Computed values

r²SCAN run on reduced-density amorphous InGaZnO4 (ρ = 5.24 g cm⁻³), In atom (neighbours O at 2.09, 2.15, 2.17 and 2.19 Å; nearest metal Zn at 2.91 Å; 2.23 Å from the defect) at an O vacancy (charge +1; the missing O was bonded to 1 In, 1 Ga and 1 Zn; nearest metals Ga at 1.7 Å, In at 2.2 Å, Zn at 3.0 Å, Zn at 3.4 Å and Zn at 3.8 Å) (remark: a learned potential made the glass; this form is never the stable one in HSE06) finished: s-orbital spin population in the atom's PAW sphere = 0.018 electrons, p-projected spin density integrated over the atomic PAW sphere = 0.031 electrons, d component of the site-projected spin magnetisation (PAW sphere) = 0.013 electrons